DFT results

gaseous Nb(SiH3)F4⁻ (doublet, anion of: tetrafluoro(silyl)niobium) was studied in ωB97X-D3(BJ), where its largest fluorine–niobium–silicon bond angle equals 110 degrees.

Within ωB97X-D3(BJ), gaseous Nb(SiH3)F4 (name: tetrafluoro(silyl)niobium) is found to have a largest fluorine–niobium–silicon bond angle of 116 degrees.